DD-r2SCANH predicts that orthorhombic B4O8Si (space group Pba2) has an excess of the smallest direct bandgap over the fundamental bandgap at the DD-r2SCANH level of 0.24 eV. DD-r2SCANH with spin-orbit coupling predicts that rhombohedral C2Mg5N10Sn3 (space group R-3m) has an excess of the smallest direct bandgap over the fundamental bandgap at the DD-r2SCANH level of 0.03 eV. DD-r2SCANH with spin-orbit coupling predicts that monoclinic indium aluminum antimonide In2Al3Sb5 (space group C2) has an excess of the smallest direct bandgap over the fundamental bandgap at the DD-r2SCANH level of 0.03 eV. DD-r2SCANH predicts that tetragonal lithium aluminum oxide LiAlO2 (space group I-42d) has an excess of the smallest direct bandgap over the fundamental bandgap at the DD-r2SCANH level of 0.18 eV. DD-r2SCANH gives orthorhombic scandium sulfide Sc2S3 (space group Cmc21) an excess of the smallest direct bandgap over the fundamental bandgap at the DD-r2SCANH level of 0.65 eV. DD-r2SCANH with spin-orbit coupling predicts that trigonal indium tin tantalum oxide InSnTaO6 (space group P312) has an excess of the smallest direct bandgap over the fundamental bandgap at the DD-r2SCANH level of 0.03 eV. DD-r2SCANH with spin-orbit coupling predicts that hexagonal tungsten molybdenum sulfide WMoS4 (space group P-6m2) has an excess of the smallest direct bandgap over the fundamental bandgap at the DD-r2SCANH level of 0.45 eV. DD-r2SCANH with spin-orbit coupling predicts that orthorhombic MoO6SeZn (space group P21212) has an excess of the smallest direct bandgap over the fundamental bandgap at the DD-r2SCANH level of 0.08 eV. DD-r2SCANH with spin-orbit coupling gives monoclinic lanthanum beryllium oxide La2Be2O5 (space group C2/c) an excess of the smallest direct bandgap over the fundamental bandgap at the DD-r2SCANH level of 0.03 eV. DD-r2SCANH with spin-orbit coupling gives NaBa4Ga2B8O18Br3 (space group P42nm) an excess of the smallest direct bandgap over the fundamental bandgap at the DD-r2SCANH level of 0.00 eV. DD-r2SCANH with spin-orbit coupling gives monoclinic As2CaO6 (space group C2/c) an excess of the smallest direct bandgap over the fundamental bandgap at the DD-r2SCANH level of 0.00 eV. DD-r2SCANH with spin-orbit coupling predicts that Ag2ZnSnS4 (space group I-4) has an excess of the smallest direct bandgap over the fundamental bandgap at the DD-r2SCANH level of 0.00 eV. DD-r2SCANH predicts that Be2BO2(BO3) (space group Ima2) has an excess of the smallest direct bandgap over the fundamental bandgap at the DD-r2SCANH level of 0.30 eV. DD-r2SCANH with spin-orbit coupling predicts that tetragonal gallium vanadium oxide GaVO4 (space group I-4) has an excess of the smallest direct bandgap over the fundamental bandgap at the DD-r2SCANH level of 0.26 eV. DD-r2SCANH predicts that monoclinic scandium aluminum oxide ScAlO3 (space group C2/m) has an excess of the smallest direct bandgap over the fundamental bandgap at the DD-r2SCANH level of 0.26 eV. DD-r2SCANH with spin-orbit coupling predicts that cubic indium tantalum selenide In3TaSe4 (space group I-43m) has an excess of the smallest direct bandgap over the fundamental bandgap at the DD-r2SCANH level of 0.00 eV.